First-principles data

trigonal BiGeSb<sub>3</sub>Te<sub>7</sub> (P3m1, no. 156) (-2.4% biaxial strain in the (0001) plane) was studied in DFT (LDA), where its computed bandgap energy equals 0.2 eV.